Task: estimate the r²SCAN+rVV10 result for a surface Co atom (bonded to 9 Co, and to O of the adsorbate; 0.1 Å above the adsorbate-free surface's top heavy atom; one of 2 alike) beside the adsorbed product of the step H2O → OH* + H* (H2O dissociates at a bond to H) on bare Co(0001) (coverage 1.19 per nm²) (remark: the product may have lower forms).
Answer: shortest Co–Co bond 2.41 Å, max. Co-Co bond distance 2.58 Å and surface–adsorbate Co–O bond length 1.98 Å

Q: What does r2SCAN give for an O atom (bonded to 2 In and 1 Ga; 3.17 Å from the defect) at interstitial H (charge -1; as a hydroxyl; nearest metals In at 2.5 Å, In at 2.7 Å, In at 2.8 Å, Ga at 2.8 Å and Ga at 2.9 Å) in amorphous In-Ga-Zn-O (In:Ga:Zn = 10:1:1) (remark: such values missed their lab check; a learned potential made the glass; it may ionize in a larger cell; metals trap two of the electrons, and in HSE06 such forms are almost never as stable as charge +1)?
A: The ¹⁷O C_Q is -4.24 MHz and the EFG tensor asymmetry is 0.49.

Task: estimate the r²SCAN+rVV10 result for the reaction F* + H* → HF(g) (recombinative desorption) at facing atoms of two dimer rows (Si-F and Si-H) on otherwise clean Si(001)-2×1 (2.36 nm² cell) (remark: a state with two lone dangling bonds may have a lower, spin-polarized form).
Answer: zero-point correction to ΔE_rxn, to the separated products -0.05 eV

Q: What does HSE06 give for Ge_{Al}-Be_{Al} in 2H-aluminium nitride (charge -1, spin 1/2, about Cs symmetry, nucleus: N with 1 Be at 1.79 Å, 2 Al at 1.89 Å and 1 Ge at 1.95 Å, 1.95 Å from the atom with the most spin) (remark: this charge is never the stable one)?
A: The site-projected net spin of p character (PAW sphere) is 0.086 electrons.

Q: What does HSE06 give for the P_{Se} defect in cubic Zn4SeS3 (space group No. 215) (ordered alloy, elemental reference states for all atomic chemical potentials) (remark: not checked against measurements)?
A: The energy of defect formation with the Fermi level at the gap centre is 1.74 eV, the lowest-formation-energy charge state at midgap is -1 e, the defect formation energy of the +1 charge state for E_F at the valence band edge is 2.14 eV, the defect formation energy of the 0 charge state for E_F at the valence band edge is 2.57 eV and the defect formation energy of the -1 charge state for E_F at the valence band edge is 3.26 eV.

Task: estimate the r2SCAN result for substitutional Ti on the Co site at the coincidence-site interface of Si-terminated CoSi2(111) and β-Si3N4(0001) (most open Co site, solute density 1/0.49 nm⁻², coincidence cell 4:1, twist 0°, ε(Si3N4) = -1.2%, -1.2%) (remark: not checked against measurements; an idealized interface, with no sites tried inside the Si3N4; depends on the coverage, as the cell is narrow).
Answer: segregation energy from its most stable form, off the lattice sites beside an empty Co site, in bulk CoSi2 (negative if bound) -0.56 eV

Q: What does r²SCAN on r²SCAN+rVV10 geometries give for an N atom (bonded to 2 C and Zr) of intact adsorbed Zr(NMe2)4 on bare MgO(100) (coverage 0.71 per nm²)?
A: The Bader atomic charge q(N) in the electronic ground state is -1.25 e, the Q_Bader of N (final state, incl. core-hole charge) is -1.21 e and the Bader electron gain ΔN of the adsorbate in response to core ionization (overestimates the transferred charge) is 0.15.

Q: What does HSE06 on r²SCAN geometries give for Al on Ga's site at the As core of the 30° Shockley partial in GaAs (space group F-43m) (Burgers vector 1/6⟨112⟩, line along ⟨110⟩, glide plane (111), core structure: glide set, with its core atoms paired along the line, one defect per 16.0 Å of line) (remark: the same calculation in r2SCAN missed its lab check in Si; only the best place tried, as it's hardly bound or is repelled)?
A: The E_b to the dislocation (q = 0, E_b > 0 attractive) is 0.01 eV.

Q: What does optB86b-vdW give for monolayer PtSSe on monolayer SnS2, Se-Pt-S from the bottom, in AbC CbA stacking (stacking order: bottom → top, anions: uppercase, in-plane lattices: strained to match) (remark: not checked against measurements)?
A: The potential step (top vacuum minus bottom vacuum) is -741.2 mV.

Q: What does HSE06 on r²SCAN geometries give for the Ga vacancy at the Ga-core 30° Shockley partial in cubic gallium(III) antimonide (GaSb) (space group No. 216) (Burgers vector 1/6⟨112⟩, line along ⟨110⟩, glide plane (111), core structure: glide set, with its core atoms paired along the line, one defect per 17.3 Å of line) (remark: not checked against measurements; an electronic state is unsure)?
A: The lowest-formation-energy charge state in the dislocation core, E_F at midgap is -1 e, the most stable charge state in the bulk with the Fermi level at mid-gap is -3 e, the ε(0/-1) − E_VBM in the bulk is 0.11 eV, the ε(-1/-2) − E_VBM in the bulk is 0.21 eV and the ε(-2/-3) − E_VBM in the bulk is 0.38 eV.

Task: estimate the r²SCAN+rVV10 result for a surface Al atom (bonded to 5 O, and to N of the adsorbate; 1.9 Å below the adsorbate-free surface's top heavy atom) beside intact adsorbed EtNH2 on a-Al2O3 (7.2 OH/nm²) (coverage = 0.90/nm2) (remark: one small patch, and a learned potential made the glass; the surface is metastable, as it has a lower form).
Answer: shortest Al–O bond length 1.83 Å, longest Al-O bond distance 2.11 Å and surface–adsorbate Al–N bond length 2.03 Å

Q: What does PBEsol give for an unsupported nanowire of diameter 0.59 nm with its axis along [100], made of cubic nickel (Ni) (space group No. 225) (9-atom repeat unit) (remark: this method missed its lab check on elements' work functions)?
A: The WF is 4.38 eV.

Task: estimate the BEEF-vdW on rev-vdW-DF2 geometries result for an ordered monolayer of the sulfonic acid C4H10O3S (R-SO3H → RSO3* + ½ H2, R = butyl) on pristine Cu(100) (5.26 molecules per square nanometre, with 2 in the computational cell) (remark: this kind of calculation missed its lab check; such changes were mostly too negative).
Answer: coating-induced work function change -0.39 eV

Task: estimate the r²SCAN+rVV10 result for the reaction Mg-O + H2 → Mg-H + H-O of one molecule with one Mg-O bond in non-crystalline MgSiO3 (initial state, molecule next to a typical 2.21 Å bond, attacked Mg [5 O], leaving O [2 Si, 1 Mg, 90° and 120° to the bond]) (remark: a learned potential made the glass; other bonds change too).
Answer: Bader atomic charge Q of the attacked magnesium centre 1.72 e, q_Bader(leaving O) -1.65 e, net Bader charge on the reacting molecule's attacking H 0.04 e and Bader charge q(H) of the transferred atom -0.05 e

Q: What does DD-PBE0 on HSE06 geometries give for Mg_{Si}-Mg_{Si} in 4H-carborundum (4H polytype, charge +1, spin 5/2, on the hexagonal site of Si and the quasi-cubic site of Si, about Cs symmetry, nucleus: C with 3 Si at 1.84 to 1.86 Å and 1 Mg at 2.11 Å, 3.46 Å from the atom with the most spin, mean of 2 alike)?
A: The isotropic HFCC for ¹³C is 6.39 MHz, the ¹³C anisotropic hyperfine parameter b (A∥ = a + 2b) is 8.09 MHz and the spin density integrated over the atom's Voronoi cell is 0.432 electrons.

Q: What does LAK on r²SCAN geometries give for a Zn atom (bonded to 4 O; 3.78 Å from the defect) at an O vacancy holding one H (charge +1; as H on metal; the missing O was bonded to 3 In; nearest metals In at 1.7 Å, In at 2.0 Å, In at 3.3 Å, Zn at 3.5 Å and In at 3.6 Å) in amorphous oxide of In and Zn in the atomic ratio 2:1 (remark: such values missed their lab check; a learned potential made the glass; includes a lasting rearrangement of the glass)?
A: The ⁶⁷Zn quadrupole coupling constant (C_Q) is 17.3 MHz.

Task: estimate the PBEsol result for a single Co adatom on Al(111) with Si in a quarter of its top layer (remark: not checked against measurements; the adatom is metastable, as it's lower once it enters or rearranges the surface; it's partly embedded in the top layer; the added element's arrangement is assumed).
Answer: minimum activation energy for surface diffusion by hopping 1.384 eV and E_a (exchange mechanism, adatom with surface atom) 0.024 eV

Q: What does r²SCAN molecular dynamics give for one impact of a neutral 25 eV Ar atom on β-Si3N4(0001) with 6.0 NH2 and 6.0 NH per nm² after 6.0 NH2 per nm² were exchanged for Cl (incident along the surface normal, aim point 0.1 Å from the topmost Si, trajectory 1.00 Å from Cl (1.7 Å above the top) and 0.10 Å from Si (0.1 Å below the top), T = 0 K, depth measured down from the topmost host atom (negative above)) (remark: one trajectory, not a mean)?
A: The projectile depth position (t = 37.6 fs) is -2.20 Å, the projectile depth position (t = 49.6 fs) is -1.81 Å, the projectile depth position (t = 112.5 fs) is -2.39 Å, the projectile depth position (t = 156 fs) is -3.52 Å, the projectile depth position (t = 177 fs) is -4.10 Å and the projectile depth position (t = 214.5 fs) is -5.20 Å.

Q: What does DD-PBE0 on HSE06 geometries give for N_{O}-Al_{Si} in tetragonal hafnium(IV) silicate (HfSiO4) (space group No. 141) (q = +3, S = 1/2, approximately C1 symmetry)?
A: The net spin magnetization summed over all Al sites is 0.00 electrons, the net spin magnetization summed over all Hf sites is 0.03 electrons, the net spin magnetization summed over all N sites is 0.71 electrons, the net spin magnetization summed over all O sites is 0.26 electrons and the net spin magnetization summed over all Si sites is 0.00 electrons.

Q: What does r²SCAN+rVV10 give for a shorted ferroelectric capacitor with P4mm PbZr0.5Ti0.5O3(001) meeting the terminal Co plane of CoAl(001) at both interfaces (17 cation planes thick, ending in PbO, ordered alloy, CsCl-type CoAl strained to fit the film, abrupt single-domain model, planes counted from the interface that the polarization points away from) (remark: not checked against measurements)?
A: The polar cation–anion offset (out of plane, cation plane no. 1) is 0.50 Å, the polar cation–anion offset (out of plane, cation plane no. 2) is 0.30 Å, the polar cation–anion offset (out of plane, cation plane no. 3) is 0.46 Å, the polar cation–anion offset (out of plane, cation plane no. 4) is 0.34 Å, the polar cation–anion offset (out of plane, cation plane no. 5) is 0.45 Å and the polar cation–anion offset (out of plane, cation plane no. 6) is 0.34 Å.

Q: What does HSE06 on r²SCAN geometries give for a Ga atom (bonded to 5 O at 1.88 to 2.02 Å) (the higher in coupling of 2 such) in amorphous oxide of In and Ga in the atomic ratio 1:2 (pristine, quenched model 5) (remark: such values missed their lab check; a learned potential made the glass)?
A: The gallium-71 quadrupolar coupling C_Q is 15.9 MHz.

Q: What does HSE06 give for the Na_{In} defect in zinc-blende indium monophosphide (space group No. 216) (spin state with total moment 1 μB for defect charge -1 and 0 μB for defect charge -2) (remark: from an extrapolated curve; such values missed their lab check)?
A: The E_rel (q = -1, from the q = -2 geometry) is 0.27 eV and the Huang–Rhys S of the final charge state -1 after a vertical transition at the geometry of charge state -2 is 20.

Task: estimate the PBEsol on r²SCAN geometries result for one impact of a neutral 5 eV H atom on clean (100) surface of TiN (normal incidence, impact line 1.08 Å from a top N atom and 1.12 Å from a Ti atom 0.2 Å below the top, slab at 0 K, at peak force on the projectile) (remark: not checked against measurements; one trajectory, not a mean; leaves out the loss to the electrons, which may be larger).
Answer: potential energy U, with U = 0 for the slab at rest and the projectile infinitely far away 3.55 eV

Task: estimate the PBEsol on r²SCAN+rVV10 geometries result for a free-standing (100) film of 6 cation layers cut from polar orthorhombic (Pca21) ZrO2 (polar axis c, 1×2 cell, bare, doped with 1 N for O and 1 F for O per 51 Å² cell, dopants in the outermost cation layer) (remark: not checked against measurements).
Answer: nitrogen dissolution energy (HF + NH3 in, H2O out) 0.936 eV per N and Δ(E_vac,near − E_vac,far) on doping (faces near to and far from the dopants) -0.38 eV

Task: estimate the RPBE at r²SCAN's lattice result for N on O's site next to interstitial H in rutile GeO2 (space group P42/mnm) (charge +1, Cs symmetry, local vibrational mode: the 2nd highest of 3, a bend or wag of H across its bond to O).
Answer: harmonic frequency 1261 1/cm

Q: What does LC-ωPBE-D3(BJ)/SMD//B3LYP-D4 give for H2O + Mo(O)2(OH)(NHMo(O)2(OH)) → Mo(O)2(OH)(NH2) + Mo(O)2(OH)2 (in water) (undissociated species, c = 1 mol/L, pure H2O as implicit solvent only) (remark: checked against only a few measurements)?
A: The Gibbs free energy change for the reaction at 25 °C is -65.4 kJ/mol.

Q: What does PW6B95-D3(BJ)//ωB97X-D3(BJ) give for the gas-phase ligand exchange Mo((CH3)3CN)2(N(CH3)2)2 + SiH2Cl2 → MoH((CH3)3CN)2(N(CH3)2) + SiHCl2N(CH3)2 (remark: not checked against measurements)?
A: The activation enthalpy ΔH‡ at 298 K for the singlet pathway from isolated reactants is -15.4 kJ/mol.

Task: estimate the PBEsol ΔSCF on HSE06 geometries result for an O atom (bonded to 3 Ga at 1.82 to 1.95 Å; 5.1 Å into the β-Ga2O3 from the interface) in a stack of amorphous SiO2 on β-Ga2O3(001) (remark: atoms' shifts narrowly missed their lab check; one small model of the interface).
Answer: O 1s CLS vs. the average BE in the β-Ga2O3 interior -0.36 eV, initial-state part of the O 1s shift (relative to the mean line inside the β-Ga2O3) -0.37 eV and final-state (screening) part of the O 1s shift (relative to the mean line inside the β-Ga2O3) 0.01 eV

Task: estimate the r²SCAN molecular dynamics result for the recoil ejection of Br from the surface of hydroxylated monoclinic HfO2(001), with 7.6 bridging OH per nm², then modified (OH replaced by Br: 0.9 per nm²) (primary knock-on atom Br in the topmost position, 1 Br–Hf bond to the slab, directed along the normal toward vacuum, 1.06 nm² cell, 0 K) (remark: not checked against measurements; it probably comes clear as an ion, and the cost of making it neutral is counted).
Answer: estimated residual outward kinetic energy of Br after escape, for a recoil energy of 5.766 eV 0.09 eV

Task: estimate the HSE06 result for Pt on Cd's site in wurtzite CdSe (space group P63mc).
Answer: emission linewidth at 300 K for electron capture by the +1 charge state 0.30 eV

Task: estimate the BEEF-vdW on rev-vdW-DF2 geometries result for an ordered monolayer of the amine C12H27N (R-NH2 → RNH2*, R = dodecyl) on bare Ir(111) (3.93 molecules per nm², 1 per cell) (remark: not checked against measurements).
Answer: substrate work function before coating 5.72 eV

Task: estimate the r²SCAN+rVV10 result for a loss peak (mostly the antisymmetric stretch of H bonded to Mo and Si) in the infrared difference spectrum (after less before, reacting groups only, field normal to the surface, 20 cm-1 line width) of the step SiH2* → SiH* + H* (earlier: SiH4 dissociates at its bond to H, then the fragment gives H to the face) on bare Mo(110) surface (cell area 1.1 nm²) (remark: not checked against measurements; the product may have lower forms).
Answer: IR intensity loss per cell (equivalent single line of the same peak height) 1.0 km/mol